First-principles data

Formula  Symmetry  Case  Functional  Remark  Result
Mg3Zn2Cd3S8  Pm  -  rSCAN  -  computed VBM–CBM gap 2.40 eV
HfS2  -  sheet, +1.5% uniaxial strain in its plane, at right angles to a shortest lattice vector  PBEsol  without LO-TO splitting  highest-frequency Γ mode without LO–TO splitting 321 cm⁻¹
InNi2Sb  P2_1  -  PET-OMat-S (machine-learned potential)  doubtful: it relaxed to a cell whose proportions differ from the given one's by over 8%  mean atomic volume 16.8 Å³ per atom
GaB5N6  P-62m  -1.6% biaxial strain in the (11-20) plane  SCAN  doubtful  conduction-band effective mass 0.70 m0
Hf2SrBaO6  P4/mmm  +2.4% shear strain between [110] and [001]  PBEsol  -  strain energy 2.173 meV per atom; shearing stress (τ) 2.080 GPa
Sn3GeO8  C2/m  -0.8% uniaxial strain along [010]  PBE  -  directionally averaged hole effective mass (harmonic mean) 1.551 m0
Cd5SSe3Te  Imm2  -  r2SCAN  -  enthalpy of formation -0.72 eV/atom
TaO2H  P4/mmm  on the lattice of TaO2F  PBEsol  doubtful  directionally averaged hole effective mass (harmonic mean) 1.725 m0